Calculated properties

Task: estimate the DD-PBE0 on HSE06 geometries result for In substituting for Al in alpha-Al2O3 (q = -1, S = 1/2, approximately C3 symmetry) (remark: this charge is never the stable one).
Answer: N↑ − N↓ summed over all Al atoms 0.04 electrons, N↑ − N↓ summed over all In atoms 0.41 electrons and N↑ − N↓ summed over all O atoms 0.55 electrons